DFT results

Within PET-OMAD-S (machine-learned potential), Mg5CdSe6 in P31m is found to have an enthalpy of mixing ΔH_mix from the P63mc end members CdSe and MgSe of 2.025 meV per atom. Within DFT (r2SCAN), CsCo2P2 in I4/mmm (-1.6% uniaxial strain along [001]) is found to have a D(E) averaged from about 0.2 eV below to about 0.2 eV above EF of 0.472 states/eV per atom, an energy relative to the unstrained structure of 1.317 meV per atom and a uniaxial stress (tension positive) of -1.287 GPa. Within DFT (r2SCAN), CaIn4Sb2 in R-3m, no. 166 (remark: without LO-TO splitting) is found to have a highest Γ-point phonon frequency of 174 cm⁻¹. Within PET-OMAD-S (machine-learned potential), RbKAuAs in Ama2 (at 6 GPa) is found to have a V/N of 25.0 Å³/atom. Within DFT-PBEsol, BeCd3S4 in P-43m, no. 215 is found to have a V/N of 21.6 Å³/atom. Within hybrid DFT (HSE06), chalcopyrite zinc tin nitride (biaxially strained by +1% in the (001) plane) is found to have a lattice parameter a of 4.796 Å, a length of lattice vector c of 9.445 Å, a mass density of 6.484 g cm⁻³, an average distance from each atom to its closest neighbor of 2.065 Å, a minimum first-shell coordination distance d_min of N of 2.063 Å and a maximum first-shell bond length around nitrogen of 2.070 Å. Within DFT (r2SCAN), Co3GaMn2 in Cmmm, no. 65 is found to have a lowest zone-center optical phonon frequency (negative if imaginary) of 124.7 cm⁻¹. MgPdScSn in F-43m, no. 216 was studied in DFT (r2SCAN), where its formation energy from the elements equals -0.63 eV per atom. As2GaN2Sb3 in Amm2, no. 38 was studied in PET-OMAD-S (machine-learned potential), where its V/N equals 19.4 Å³/atom. Within rVV10, BrGaI2 in C2/m, no. 12 is found to have a lowest zone-center optical phonon frequency (negative if imaginary) of 27.92 cm⁻¹. Bi2La2LuPSbY in Pm, no. 6 was studied in PET-OMAD-S (machine-learned potential), where its shear sound speed (polycrystalline) equals 1.661 km s⁻¹ and its Debye temperature ΘD from the average sound velocity equals 177.9 K. Within LAK, B2MoW2 in P4/mbm, no. 127 is found to have a V/N of 11.6 Å³/atom. Within DFT (r2SCAN), ordered Al0.5Ga0.5N in Pmc2_1, no. 26 is found to have a V/N of 10.9 Å³/atom. Ag2SSiSrTe3 in Cm, no. 8 was studied in MACE-MPA-0 (machine-learned potential), where its lowest zone-center optical phonon frequency (negative if imaginary) equals 27.83 cm⁻¹. Within DFT-PBEsol, Ag2Al2CuIr in F222, no. 22 (remark: without LO-TO splitting) is found to have a highest Γ-point phonon frequency of 371 cm⁻¹. Within PBEsol+D3(BJ)-ATM+SOC, FIrS in P3m1, no. 156 is found to have an electron effective mass of 1.02 m_e.